DFT results

We ran DFT-HSE06 on Ag on Si's site in Si2CN4 in Aea2 (with the pure elements as reservoirs) (remark: not checked against measurements) and found that its formation energy (charge -3, Fermi level at VBM) is 17.21 eV.
When Te on As's site in Al8SbAs7 in F-43m (an ordered alloy, on the 24g site with 4 Al neighbours at a mean 2.47 Å, in the growth that favours it most, with chemical potentials relative to the elements of -0.92 eV for Te and -1.22 eV for As) is calculated with r2SCAN with HSE06 band edges + a hydrogenic model with r2SCAN's band mass (remark: not checked against measurements), the formation energy (charge 0, Fermi level at VBM) is 0.84 eV.
When interstitial Au in zinc-blende GaP in F-43m (in the growth that favours it most, with chemical potentials relative to the elements of 0 eV for Au) is calculated with r2SCAN with HSE06 band edges (remark: a lower state may be missing; not checked against measurements), the formation energy (charge +1, Fermi level at VBM) is 2.04 eV, the formation energy (charge 0, Fermi level at VBM) is 3.51 eV, the formation energy (charge -1, Fermi level at VBM) is 5.01 eV and the defect formation enthalpy with the Fermi energy at midgap is 3.17 eV.
When a Be substitutional on Ti in Pb$_2$ZrTiO$_6$ in R3m, rhombohedral (in the growth that favours it most, with chemical potentials relative to the elements of -4.85 eV for Be and -8.05 eV for Ti) is calculated with r2SCAN with HSE06 band edges (remark: not checked against measurements), the formation energy (charge -2, Fermi level at VBM) is 4.71 eV and the defect formation enthalpy with the Fermi energy at midgap is 0.83 eV.
When interstitial Ti in MgZn7Se8 in F-43m (an ordered alloy, in the growth that favours it most, with chemical potentials relative to the elements of -0.95 eV for Ti) is calculated with r2SCAN with HSE06 band edges (remark: a lower state may be missing; not checked against measurements), the formation energy (charge +2, Fermi level at VBM) is -0.64 eV, the formation energy (charge +1, Fermi level at VBM) is 0.85 eV and the defect formation enthalpy with the Fermi energy at midgap is 1.86 eV.
When Sc on Ga's site in GaAl7N8 in Cm (an ordered alloy, in the growth that favours it most, with chemical potentials relative to the elements of -3.06 eV for Sc and 0 eV for Ga) is calculated with r2SCAN with HSE06 band edges (remark: not checked against measurements), the formation energy (charge 0, Fermi level at VBM) is 1.28 eV, the formation energy (charge -1, Fermi level at VBM) is 6.89 eV and the defect formation enthalpy with the Fermi energy at midgap is 1.28 eV.
We ran r2SCAN with HSE06 band edges on a Pb substitutional on Hf in HfSiO$_4$ in I4$_1$/amd, tetragonal (in the growth that favours it most, with chemical potentials relative to the elements of -1.69 eV for Pb and -9.45 eV for Hf) (remark: not checked against measurements) and found that its formation energy (charge 0, Fermi level at VBM) is 1.81 eV, its formation energy (charge -1, Fermi level at VBM) is 5.35 eV, its formation energy (charge -2, Fermi level at VBM) is 9.04 eV and its defect formation enthalpy with the Fermi energy at midgap is 1.72 eV.
We ran r2SCAN with HSE06 band edges on a Co substitutional on Ta in B-Ta$_2$O$_5$ (in the growth that favours it most, with chemical potentials relative to the elements of -1.77 eV for Co and -8.07 eV for Ta) (remark: an unsure finite-size correction; not checked against measurements) and found that its formation energy (charge +5, Fermi level at VBM) is -1.27 eV.
When a Pd substitutional on Ba in rhombohedral BaTiO$_3$ (in the growth that favours it most, with chemical potentials relative to the elements of -0.08 eV for Pd and -5.79 eV for Ba) is calculated with r2SCAN with HSE06 band edges (remark: not checked against measurements), the formation energy (charge +2, Fermi level at VBM) is -0.65 eV, the formation energy (charge +1, Fermi level at VBM) is 0.56 eV, the formation energy (charge 0, Fermi level at VBM) is 1.94 eV, the formation energy (charge -1, Fermi level at VBM) is 4.64 eV, the formation energy (charge -2, Fermi level at VBM) is 7.82 eV and the defect formation enthalpy with the Fermi energy at midgap is 1.94 eV.
When a Mo substitutional on Zn in ordered Mg$_{0.25}$Zn$_{0.75}$Se in P$\bar{4}$3m, cubic (an ordered alloy, in the growth that favours it most, with chemical potentials relative to the elements of 0 eV for Mo and -0.58 eV for Zn) is calculated with r2SCAN with HSE06 band edges (remark: an unsure finite-size correction; not checked against measurements), the formation energy (charge +3, Fermi level at VBM) is 0.46 eV.
When a Sr substitutional on Be in bromellite (BeO) (in the growth that favours it most, with chemical potentials relative to the elements of -0.1 eV for Sr and -0.05 eV for Be) is calculated with r2SCAN with HSE06 band edges (remark: not converged with the cell's size; not checked against measurements), the formation energy (charge 0, Fermi level at VBM) is 5.72 eV, the formation energy (charge -1, Fermi level at VBM) is 15.07 eV, the formation energy (charge -2, Fermi level at VBM) is 23.82 eV and the defect formation enthalpy with the Fermi energy at midgap is 5.72 eV.
We ran DFT-HSE06 on Br on F's site in rutile MgF2 in P42/mnm (with the pure elements as reservoirs) (remark: not checked against measurements) and found that its formation energy (charge 0, Fermi level at VBM) is 5.55 eV.
When a Mn substitutional on Pb in tetragonal PbTiO$_3$ in P4mm, tetragonal (in the growth that favours it most, with chemical potentials relative to the elements of -1.98 eV for Mn and -0.41 eV for Pb) is calculated with r2SCAN with HSE06 band edges (remark: not checked against measurements), the formation energy (charge +1, Fermi level at VBM) is -0.82 eV and the defect formation enthalpy with the Fermi energy at midgap is 0.71 eV.
When interstitial Pd in Zn2SnO4 in P4122 (in the growth that favours it most, with chemical potentials relative to the elements of 0 eV for Pd) is calculated with r2SCAN with HSE06 band edges (remark: a lower state may be missing; not checked against measurements), the formation energy (charge +2, Fermi level at VBM) is -0.65 eV, the formation energy (charge +1, Fermi level at VBM) is 1.34 eV, the formation energy (charge 0, Fermi level at VBM) is 3.79 eV and the defect formation enthalpy with the Fermi energy at midgap is 2.63 eV.
We ran r2SCAN with HSE06 band edges on a Cr substitutional on Si in zircon (ZrSiO$_4$) (in the growth that favours it most, with chemical potentials relative to the elements of -4.49 eV for Cr and -7.11 eV for Si) (remark: not checked against measurements) and found that its formation energy (charge +2, Fermi level at VBM) is -3.16 eV, its formation energy (charge +1, Fermi level at VBM) is -1.45 eV, its formation energy (charge 0, Fermi level at VBM) is 0.94 eV, its formation energy (charge -1, Fermi level at VBM) is 5.15 eV, its formation energy (charge -2, Fermi level at VBM) is 10.70 eV and its defect formation enthalpy with the Fermi energy at midgap is 0.94 eV.
When a C substitutional on Se in rhombohedral Bi$_2$Se$_3$ in R$\bar{3}$m, rhombohedral (on the 6c site with 3 Bi neighbours at a mean 2.85 Å, in the growth that favours it most, with chemical potentials relative to the elements of 0 eV for C and -0.73 eV for Se) is calculated with r2SCAN+rVV10 with HSE06 band edges (remark: not checked against measurements), the formation energy (charge -1, Fermi level at VBM) is 4.94 eV, the formation energy (charge -2, Fermi level at VBM) is 5.58 eV and the defect formation enthalpy with the Fermi energy at midgap is 4.53 eV.
We ran r2SCAN with HSE06 band edges on a Br substitutional on S in zinc blende ZnS (in the growth that favours it most, with chemical potentials relative to the elements of -1.57 eV for Br and -1.97 eV for S) (remark: not checked against measurements) and found that its formation energy (charge +1, Fermi level at VBM) is -1.44 eV, its formation energy (charge -1, Fermi level at VBM) is 5.73 eV and its defect formation enthalpy with the Fermi energy at midgap is 0.25 eV.
We ran r2SCAN with HSE06 band edges on an interstitial Ru atom in luzonite Ga$_{0.75}$Al$_{0.25}$As (an ordered alloy, in the growth that favours it most, with chemical potentials relative to the elements of -0.6 eV for Ru) (remark: a lower state may be missing; not checked against measurements) and found that its formation energy (charge +2, Fermi level at VBM) is 2.26 eV, its formation energy (charge +1, Fermi level at VBM) is 2.62 eV, its formation energy (charge 0, Fermi level at VBM) is 3.30 eV, its formation energy (charge -1, Fermi level at VBM) is 5.22 eV, its formation energy (charge -2, Fermi level at VBM) is 6.80 eV and its defect formation enthalpy with the Fermi energy at midgap is 3.30 eV.
When C on O's site in Dy2O3 in Ia-3 (with chemical potentials relative to the elements of 0 eV for C and 0 eV for O) is calculated with r2SCAN with HSE06 band edges (remark: the guest's 4f shell is frozen; not checked against measurements), the formation energy (charge +3, Fermi level at VBM) is 0.77 eV.
When an interstitial Mn atom in GeAsSe in Pnna, orthorhombic (in the growth that favours it most, with chemical potentials relative to the elements of -1.49 eV for Mn) is calculated with r2SCAN+rVV10 with HSE06 band edges (remark: a lower state may be missing; the defect may not keep this charge in a larger cell; not checked against measurements), the formation energy (charge -4, Fermi level at VBM) is 11.13 eV.
We ran r2SCAN+rVV10 with HSE06 band edges on Zr on Sb's site in BiSbTe3 in P2/m (an ordered alloy, in the growth that favours it most, with chemical potentials relative to the elements of -2.74 eV for Zr and 0 eV for Sb) (remark: an unsure finite-size correction; not checked against measurements) and found that its formation energy (charge +1, Fermi level at VBM) is 0.19 eV and its defect formation enthalpy with the Fermi energy at midgap is 0.49 eV.
We ran r2SCAN+rVV10 with HSE06 band edges on Ir on Al's site in AlSb in F-43m (in the growth that favours it most, with chemical potentials relative to the elements of -1.59 eV for Ir and -0.48 eV for Al) (remark: not checked against measurements) and found that its formation energy (charge +2, Fermi level at VBM) is 2.90 eV, its formation energy (charge +1, Fermi level at VBM) is 3.07 eV, its formation energy (charge 0, Fermi level at VBM) is 3.71 eV, its formation energy (charge -1, Fermi level at VBM) is 4.75 eV, its formation energy (charge -2, Fermi level at VBM) is 6.21 eV and its formation energy (charge -3, Fermi level at VBM) is 8.44 eV.
When a P substitutional on As in ordered AlSb$_{0.5}$As$_{0.5}$ in P$\bar{4}$m2, tetragonal (an ordered alloy, in the growth that favours it most, with chemical potentials relative to the elements of -0.98 eV for P and -0.74 eV for As) is calculated with r2SCAN+rVV10 with HSE06 band edges (remark: not checked against measurements), the formation energy (charge 0, Fermi level at VBM) is 0.16 eV and the defect formation enthalpy with the Fermi energy at midgap is 0.16 eV.
When interstitial Ta in MgZnO2 in Pmc21 (an ordered alloy, in the growth that favours it most, with chemical potentials relative to the elements of -3.13 eV for Ta) is calculated with r2SCAN with HSE06 band edges (remark: a lower state may be missing; an unsure finite-size correction; the host itself is unstable; the chemical potentials are unsure; not checked against measurements), the formation energy (charge +5, Fermi level at VBM) is -5.73 eV.
We ran r2SCAN with HSE06 band edges on Si on P's site in InAl3P4 in P-43m (an ordered alloy, in the growth that favours it most, with chemical potentials relative to the elements of 0 eV for Si and -0.76 eV for P) (remark: not checked against measurements) and found that its formation energy (charge +3, Fermi level at VBM) is 2.22 eV, its formation energy (charge +1, Fermi level at VBM) is 1.79 eV, its formation energy (charge 0, Fermi level at VBM) is 2.01 eV, its formation energy (charge -1, Fermi level at VBM) is 2.78 eV and its defect formation enthalpy with the Fermi energy at midgap is 1.58 eV.
When a Li substitutional on Mo in 2H-MoSe$_2$ in P6$_3$/mmc, hexagonal (in the growth that favours it most, with chemical potentials relative to the elements of -2.13 eV for Li and -2.27 eV for Mo) is calculated with r2SCAN+rVV10 with HSE06 band edges (remark: an unsure finite-size correction; not checked against measurements), the formation energy (charge -4, Fermi level at VBM) is 7.93 eV.
When an interstitial Ar atom in c-BN (in the growth that favours it most, with chemical potentials relative to the elements of 0 eV for Ar) is calculated with r2SCAN with HSE06 band edges (remark: a lower state may be missing; an unsure finite-size correction; not checked against measurements), the formation energy (charge +3, Fermi level at VBM) is 19.70 eV and the formation energy (charge +2, Fermi level at VBM) is 19.39 eV.
When a Si substitutional on S in ordered ZnSe$_{0.25}$S$_{0.75}$ in P$\bar{4}$3m, cubic (an ordered alloy, in the growth that favours it most, with chemical potentials relative to the elements of 0 eV for Si and -1.97 eV for S) is calculated with r2SCAN with HSE06 band edges (remark: an unsure finite-size correction; not checked against measurements), the formation energy (charge +4, Fermi level at VBM) is 0.29 eV.
When a K substitutional on Sc in ordered Sc$_{0.125}$Al$_{0.875}$N in Cm, monoclinic (an ordered alloy, with the pure elements as reservoirs) is calculated with DFT-HSE06 (remark: a hybrid suits this metal reservoir poorly; not checked against measurements), the formation energy (charge -2, Fermi level at VBM) is 14.30 eV.
When an interstitial Ti atom in rhombohedral LaAlO$_3$ (in the growth that favours it most, with chemical potentials relative to the elements of -0.29 eV for Ti) is calculated with r2SCAN with HSE06 band edges (remark: a lower state may be missing; the defect may not keep this charge in a larger cell; not checked against measurements), the formation energy (charge -2, Fermi level at VBM) is 19.22 eV.
When interstitial Mo in InAl3As4 in P-43m (an ordered alloy, in the growth that favours it most, with chemical potentials relative to the elements of -0.12 eV for Mo) is calculated with r2SCAN with HSE06 band edges (remark: a lower state may be missing; an unsure finite-size correction; not checked against measurements), the formation energy (charge +3, Fermi level at VBM) is 1.88 eV.
When an interstitial Ti atom in MgAl$_2$O$_4$ spinel (in the growth that favours it most, with chemical potentials relative to the elements of -0.44 eV for Ti) is calculated with r2SCAN with HSE06 band edges (remark: a lower state may be missing; an unsure finite-size correction; not checked against measurements), the formation energy (charge +4, Fermi level at VBM) is -10.63 eV, the formation energy (charge +3, Fermi level at VBM) is -7.96 eV and the defect formation enthalpy with the Fermi energy at midgap is 2.81 eV.